compound & symmetry & case & measured & functional & result \\
\hline
ordered MoSe₁.₅Te₀.₅ & #25 & - & - & PBE+D3(BJ) & lattice parameter a 3.333 Å; lattice parameter b 13.05 Å; c lattice constant 5.763 Å \\
CrFeTe₂ & #164 & - & - & PBEsol & lattice parameter a 4.006 Å; c lattice constant 5.330 Å; ρ_calc 8.139 g cm⁻³; mean nearest-neighbor separation 2.626 Å; minimum nearest-neighbour distance 2.612 Å \\
ScInSi₂O₇ & #5 & zinc dopant on an indium site (ZnIn), site fraction 1/4 & - & PBEsol & lattice parameter a 6.516 Å; lattice parameter b 8.566 Å; c lattice constant 4.721 Å; average of the 6 shortest interatomic distances from the doping site 2.143 Å; change in average atomic volume -0.693 % \\
rock-salt TaC & Fm-3m & - & a = 4.465 Å (fcc), density 14.5 g/cm³ (fcc) & PBEsol & lattice parameter a 4.443 Å; ρ_calc 14.61 g cm⁻³; mean nearest-neighbor separation 2.222 Å; average bond length from Ta to its 6 closest atoms 2.222 Å \\
ordered GaTe₀.₅S₀.₅ & #187 & zinc dopant on a gallium site (ZnGa) (next to 1 Ga and 3 Te), doped with 25% zinc, biaxially strained by +1.5% in the ordered crystal's own (0001) plane & - & PBE+D3(BJ) & lattice parameter a 3.907 Å; c lattice constant 15.64 Å; average of the 4 shortest interatomic distances from the doping site 2.544 Å; change in average atomic volume -1.192 % \\
ordered Ge₀.₂₅Si₀.₇₅ & #25 & phosphorus dopant on a silicon site (PSi) (site 2 of 3), +1% biaxial strain in the (100) plane (cubic {110}), 1 in 24 substituted & - & PBEsol & lattice parameter a 3.849 Å; lattice parameter b 3.917 Å; c lattice constant 5.534 Å; average of the 4 shortest interatomic distances from the doping site 2.353 Å; change in average atomic volume -0.624 % \\
NbMoS4 & P-6m2 & - & - & rVV10 & lattice parameter a 3.295 Å; c lattice constant 12.31 Å \\
Ag2CuSn & Pmn21 & - & - & PBE & lattice parameter a 4.724 Å; lattice parameter b 5.094 Å; c lattice constant 5.941 Å; ρ_calc 9.246 g cm⁻³; mean nearest-neighbor separation 2.866 Å; minimum nearest-neighbour distance 2.851 Å \\